| formula | symmetry | functional | elastic Debye temperature [K] |
|---|---|---|---|
| Ra2ZrO4 | I4/mmm | PBEsol | 319.5 |
| Mg5Rh6Te | Cmmm | PBEsol | 424.8 |